DFT results

r2SCAN meta-GGA run on In3GaAs3Sb (Pm), uniaxially strained by +1.5% along [001], zero transverse strain finished: mean nearest-neighbour distance = 2.599 Å, shortest center-to-vertex distance in the Sb coordination polyhedron = 2.664 Å, first-shell Sb bond distance (max.) = 2.783 Å
r2SCAN meta-GGA run on SrCdSi (P63/mmc), on the lattice of SrZnSi finished: mean nearest-neighbour distance = 2.760 Å, mean distance d_avg of the 3 nearest atoms from the Cd site = 2.466 Å
HSE06 hybrid DFT run on beta-Be3N2, +2.4% (0001) biaxial strain, out-of-plane dimension fixed finished: mean nearest-neighbour distance = 1.701 Å, shortest center-to-vertex distance in the Be coordination polyhedron = 1.666 Å, first-shell Be bond distance (max.) = 1.836 Å
r2SCAN meta-GGA run on Ni2AlSi (Fm-3m), in the unit cell of Ru2AlSi finished: mean nearest-neighbour distance = 2.541 Å, mean distance d_avg of the 8 nearest atoms from the Ni site = 2.541 Å
r2SCAN meta-GGA run on TaCoCu4 (F-43m), on the lattice of TaIrCu4 finished: mean nearest-neighbour distance = 2.502 Å, mean distance d_avg of the 16 nearest atoms from the Co site = 2.810 Å
DFT (PBEsol) run on Zr5Ta (P-62m), in the unit cell of Ti5Ta finished: mean nearest-neighbour distance = 2.840 Å, mean distance d_avg of the 12 nearest atoms from the Zr site = 2.886 Å
HSE06+D3 run on PH4Br (P4/nmm), +4.5% shear strain between [100] and [001] finished: mean nearest-neighbour distance = 1.591 Å, shortest center-to-vertex distance in the Br coordination polyhedron = 2.542 Å, first-shell Br bond distance (max.) = 2.717 Å
r2SCAN meta-GGA run on HgGa4P4Te (R3m), -3.6% biaxial strain in the (0001) plane, other dimensions held finished: mean nearest-neighbour distance = 2.359 Å, shortest center-to-vertex distance in the Ga coordination polyhedron = 2.324 Å, first-shell Ga bond distance (max.) = 2.579 Å
r2SCAN meta-GGA run on Na2GeBr2Cl2 (Cmmm), uniaxially strained by +3% along [010], zero transverse strain finished: mean nearest-neighbour distance = 2.777 Å, shortest center-to-vertex distance in the Br coordination polyhedron = 2.815 Å, first-shell Br bond distance (max.) = 3.063 Å
r2SCAN meta-GGA run on Cu2ZrP2 (P-3m1), on the lattice of Cu2ZrAs2 finished: mean nearest-neighbour distance = 2.459 Å, mean distance d_avg of the 7 nearest atoms from the P site = 2.565 Å
r2SCAN meta-GGA run on BaCaCu2Zn2 (P-3m1), in the unit cell of BaCaAg2Zn2 finished: mean nearest-neighbour distance = 2.925 Å, mean distance d_avg of the 3 nearest atoms from the Cu site = 2.691 Å
r2SCAN meta-GGA run on GeS2 (Fdd2), under +4.5% shear between [001] and [010] finished: mean nearest-neighbour distance = 2.225 Å, shortest center-to-vertex distance in the S coordination polyhedron = 2.218 Å, first-shell S bond distance (max.) = 2.234 Å
r2SCAN meta-GGA run on Au3Cu (Pm-3m), under +2.4% shear between [110] and [001] finished: mean nearest-neighbour distance = 2.812 Å, shortest center-to-vertex distance in the Cu coordination polyhedron = 2.812 Å, first-shell Cu bond distance (max.) = 2.860 Å
r2SCAN meta-GGA run on spinel MgTi2O4, uniaxially strained by +2% along [001], zero transverse strain finished: mean nearest-neighbour distance = 1.995 Å, shortest center-to-vertex distance in the O coordination polyhedron = 1.971 Å, first-shell O bond distance (max.) = 2.063 Å
HSE06 hybrid DFT run on CsRbGeCl4 (I4mm), uniaxially strained by +2% along [110], zero transverse strain finished: mean nearest-neighbour distance = 2.855 Å, shortest center-to-vertex distance in the Ge coordination polyhedron = 2.498 Å, first-shell Ge bond distance (max.) = 2.896 Å
r2SCAN meta-GGA run on VTa2N3 (R32), in the unit cell of VW2N3 finished: mean nearest-neighbour distance = 2.135 Å, mean distance d_avg of the 6 nearest atoms from the Ta site = 2.146 Å